DFT results

At the DFT-HSE06 level, wurtzite ZnO with Ca on 50% of the cation sites (stress-free, one quasi-random Zn24Ca24O48 cell, single domain) (remark: the same calculation in r2SCAN+rVV10 missed its lab check) shows a piezoelectric strain coefficient d33,f of a laterally clamped film, along c of 29.56 pm/V.

According to r2SCAN+rVV10 on rev-vdW-DF2 geometries, an ordered monolayer of the thiol C2H6S (R-SH → RS* + ½ H2, R = ethyl) on clean NiAl(110) (4.33 molecules per nm², 1 per cell) (remark: this kind of calculation missed its lab check; such changes were mostly too negative) has an overlayer-induced change in work function ΔW of -1.33 eV.

At the rev-vdW-DF2 level, adsorbed TiBr4 on the Si-terminated (111) surface of C54-phase TiSi2 at a N(CH3)2 precoverage of 3.7 nm⁻² (1.36 nm² cell) (remark: this method missed its lab check on clean surfaces; an adsorbed state may be short-lived; it binds differently on the clean surface) shows an adsorption energy difference from the bare surface (positive if weaker) of 0.28 eV.

At the DFT-r2SCAN level, F_O in amorphous In-Ga-Zn-O (In:Ga:Zn = 4:1:1) (charge +1, as a fluoride ion, with F bonded to Ga at 2.15 Å, In at 2.29 Å, In at 2.33 Å) (remark: a learned potential made the glass) shows a maximum harmonic wavenumber ν̃_max of the defect atoms, host held fixed of 323 1/cm and a Bader charge q_Bader of that F of -0.81 e.